First-principles data

At the HSE06 on r2SCAN geometries level, a Zn atom (bonded to 4 O at 1.91 to 1.95 Å) in indium zinc oxide (amorphous, 1 In per 2 Zn) (quenched, defect-free, sample ID 5) (remark: such values missed their lab check; a learned potential made the glass) shows a quadrupole coupling C_Q of ⁶⁷Zn of 12.5 MHz.
According to r2SCAN meta-GGA, a Zn atom (bonded to 4 O; 3.54 Å from the defect) at interstitial H (charge -1; as H on metal; nearest metals Zn at 1.7 Å, Zn at 1.7 Å, Zn at 2.2 Å, Zn at 2.8 Å and Zn at 3.4 Å) in gallium zinc oxide (amorphous, 1 Ga per 5 Zn) (remark: such values missed their lab check; a learned potential made the glass; usually not the lowest form at this charge) has a quadrupole coupling C_Q of ⁶⁷Zn of 16.3 MHz and a field-gradient asymmetry η of 0.47.
At the LAK on r2SCAN geometries level, a Zn atom (bonded to 4 O; 3.24 Å from the defect) at an O vacancy (charge +2; the missing O was bonded to 1 Ga and 2 Zn; nearest metals Zn at 1.7 Å, Ga at 2.6 Å, Zn at 3.1 Å, Zn at 3.2 Å and Ga at 3.3 Å) in gallium zinc oxide (amorphous, 1 Ga per 2 Zn) (remark: such values missed their lab check; a learned potential made the glass) shows a quadrupole coupling C_Q of ⁶⁷Zn of 24.2 MHz.
According to r2SCAN meta-GGA, a Zn atom (bonded to 5 O; to 4 O without the defect; 3.71 Å from the defect) at an O vacancy holding one H (charge -1; as H on metal; the missing O was bonded to 2 In and 1 Zn; nearest metals In at 1.7 Å, Zn at 1.8 Å, In at 2.6 Å, Zn at 2.8 Å and In at 3.0 Å) in indium zinc oxide (amorphous, 1 In per 5 Zn) (remark: such values missed their lab check; a learned potential made the glass; it may ionize in a larger cell; metals trap two of the electrons, and in HSE06 such forms are almost never as stable as charge +1) has a quadrupole coupling C_Q of ⁶⁷Zn of -12.0 MHz and a field-gradient asymmetry η of 0.72.
According to r2SCAN meta-GGA, a Zn atom (bonded to 4 O; 3.30 Å from the defect) at an O vacancy with one H 3.9 Å away (charge -1; as H on metal; the missing O was bonded to 3 Ga; the metals nearest to the vacant site are Ga at 1.3 Å, Ga at 1.5 Å, Zn at 1.8 Å, Zn at 3.2 Å and Zn at 3.3 Å) in amorphous Ga-Zn oxide (Ga:Zn = 1:1) (remark: such values missed their lab check; a learned potential made the glass; metals trap two of the electrons) has a quadrupole coupling C_Q of ⁶⁷Zn of 16.1 MHz and a field-gradient asymmetry η of 0.64.
According to HSE06 on r2SCAN geometries, a Zn atom (bonded to 4 O at 1.96 to 2.01 Å) in amorphous In-Ga-Zn oxide (In:Ga:Zn = 2:1:3) (defect-free, quenched sample 7) (remark: such values missed their lab check; a learned potential made the glass) has a quadrupole coupling C_Q of ⁶⁷Zn of 24.3 MHz.